At the r2SCAN+rVV10 level, γ-sulfur trioxide trimer(111) shows a γ_surf of 0.12 J m⁻².

According to r²SCAN, ZrO2 (space group Pca21) has a r2SCAN Boltzmann-transport lattice thermal conductivity κ_l along the best-conducting direction at 600 K of 5.03 W/(m K).

At the r²SCAN level, Cr2MgSe4 (space group C2/m) (remark: the magnetic order is undecided) shows a maximum atomic magnetic moment μ_max of 2.92 μ_B, a J_s of 0.48 T and a magnetic energy difference ΔE = E_other − E_FM (lowest-energy other order) of 0.0 meV per magnetic atom.

According to r²SCAN, Y2CaGe4O12(010) (space group Cmme) (remark: may be polar) has a γ_surf of 1.45 J m⁻².